[PBEsol] Pt: orientationally averaged unscreened plasma frequency = 8.893 eV, ρ0λ averaged over transport directions = 3.451 10⁻¹⁶ Ω m²; vs observed: plasma energy 5.1 eV